First-principles data

Crystal	Space group	Case	Theory	Remark	Result
clean W(110)	-	Cl atom (bonded to 3 W of the surface; one of 2 alike) of reacted BCl3 (split into BCl (on W) and 2 × Cl (on W)), surface concentration Γ = 0.88 nm⁻²	r2SCAN+rVV10	other products may be lower	d_min(Cl_ads–W_surf) 2.46 Å; length of the longest bond from chlorine to surface tungsten 2.61 Å; height along the surface normal, measured from the adsorbate-free slab's topmost heavy atom 1.9 Å
[CrCl(OH)3(H2O)2]− in water	-	S = 3/2 state in an octahedral environment	ωB97M-V/SMD//B3LYP-D4 with no outer waters	-	energy of the highest occupied molecular orbital -9.090 eV; lowest virtual orbital energy ε_L (possibly a diffuse state) 0.658 eV; continuum solvation energy -375.0 kJ/mol; dipole moment about the center of mass 10.96 D
F-terminated Si0.5Ge0.5(100)-(2×1) surface with one F per dimer atom	-	etch step (*Si)2GeF2 + F2(g) → (*Si)GeF3 + *SiF (F2 breaking the Ge-Si back bond; once the site has reacted with 1 F2), reactant-state bonds at one Ge centre: r(Ge–F) = 1.72/1.77 Å, r(Ge–Si) = 2.39/2.40 Å, cell area = 1.22 nm²	RPBE//r2SCAN+rVV10	not checked against measurements; one random arrangement of the alloy	reaction energy referenced to the separated reactants -5.43 eV; ΔE (separated reactants → product, best site) -5.86 eV
ZnCl2 adsorbed on Rh(111)	-	-	detailed balance with unit sticking on RPBE//rev-vdW-DF2	the same calculation in rev-vdW-DF2 missed its lab check on binding energies; some starts fell apart, so it may be short-lived	log10 of the desorption rate constant in s⁻¹ at 200 °C 8.4; log10 of the desorption rate constant in s⁻¹ at 300 °C 9.6; log10 of the desorption rate constant in s⁻¹ at 400 °C 10.4
gas-phase reaction BH2Br → BHBr + H	-	-	PBE0-D3(BJ)	not checked against measurements	ΔH_r(T = 298 K) 418.6 kJ/mol; entropy of reaction at 298 K and 1 bar 120 J/(mol K)
free-standing rutile (P42/mnm) TiO2(100) slab with 3 cation layers	-	clean surface	r2SCAN+rVV10	not checked against measurements	average bond length of 2-fold coordinated surface O 1.84 Å; mean QTAIM charge of surface O with 2 nearest-neighbour cations -1.06 e; average bond length of 3-fold coordinated surface O 1.99 Å; mean QTAIM charge of surface O with 3 nearest-neighbour cations -1.22 e
α-Al3Y	-	-	RPBE + Boltzmann transport	the same calculation in r2SCAN missed its lab check	EMFP at 295 K, ∥ a (ρλ product / phonon-limited resistivity) 10.1 nm; λ_c at 295 K, electron mean free path from (ρλ)_c/ρ_ph,c 10.3 nm; a-axis electron mean free path at 295 K (current-weighted average) 10.9 nm; current-weighted average electronic mean free path in the c direction at 295 K 11.1 nm
ZnInGaO4	R3m	Ti_In defect, ordered structure, +1 charge state, defect concentration 1×10²⁰ cm⁻³, electron-phonon scattering neglected	PBEsol (partly with r2SCAN force constants) + T-matrix and Boltzmann transport	the same calculation in r2SCAN missed its lab check on dopants that give free carriers; the defect's scattering is probably a little low; the change in the bonds probably reaches beyond the atoms calculated; the real, disordered material conducts heat much less well	mode-averaged phonon-defect scattering rate at ν = 0.5 THz 0.012 ns⁻¹; mode-averaged phonon-defect scattering rate at ν = 1 THz 0.18 ns⁻¹; mode-averaged phonon-defect scattering rate at ν = 1.5 THz 1.0 ns⁻¹; mode-averaged phonon-defect scattering rate at ν = 2 THz 3.5 ns⁻¹; mode-averaged phonon-defect scattering rate at ν = 3 THz 30 ns⁻¹; mode-averaged phonon-defect scattering rate at ν = 4 THz 49 ns⁻¹